Calculated properties

[r2SCAN] VBO4 (space group I-4, No. 82): net moment = 0.00 μB per atom
[Boltzmann equation in r2SCAN+rVV10] TlHg3Cd3SnAs3Se12 (space group R3, No. 146), temperature: 300: mean width of the phonons, as a share of their frequency, in r2SCAN with dispersion forces at 300 K = 5.3 %, share of the lattice thermal conductivity that is tunnelling between modes in r2SCAN with dispersion forces at 300 K = 54 %
[HSE06] BaPbS3 (space group Pnma): calculated band gap = 0.49 eV
[strained cells' levels (r2SCAN, without spin-orbit coupling)] SbSiTe3 (space group R-3, No. 148), temperature: 600, bands: hse06, carriers: electrons, doping: 19: electrons' deformation potential = 4.6 eV
[r2SCAN+U] Ag2Ni3Mn3FePd(AsO4)2(PO4)4 (space group C2, No. 5): shear modulus = 45 GPa, Young's modulus = 120 GPa
[HSE06 without spin-orbit coupling, over all directions] CuTeBr (space group P4122, No. 91), carriers: electrons: mean electron mass = 0.49 electron masses
[r2SCAN, of the electrons alone, at long wavelengths] CaLuB3O7 (space group Cmm2, No. 35): birefringence = 0.050, refractive index = 1.817
[AMSET without the carriers' screening of phonons (r2SCAN's bands fitted to HSE06's, with spin-orbit coupling)] CuAuWTe4 (space group I222, No. 23), temperature: 600, bands: hse06, carriers: holes, doping: 19: rate at which polar phonons scatter holes in the pure crystal at 600 K = 21.0 per ps, Seebeck coefficient with 10¹⁹ holes per cm³ at 600 K by AMSET = 418 μV/K